Calculated properties

- wurtzite AlN (P63mc), B on Al's site next to Li on Al's site, charge 0, spin 1, about C1 symmetry, nucleus: Al with 4 N at 1.87 to 1.91 Å, 4.57 Å from the atom with the most spin: DD-PBE0 on HSE06 geometries ²⁷Al quadrupolar coupling constant 5.00 MHz, Voronoi spin population of the atom -0.004 electrons